First-principles data

We ran PBEsol on GeSiO4 (1 0 0) (P-42_1m) (4.3 Å thick layer) and found that its ionization energy is 8.7 eV. We ran LDA on SnOS (0 0 1) (P2_13) (5.7 Å thick layer) and found that its ionization energy is 6.0 eV.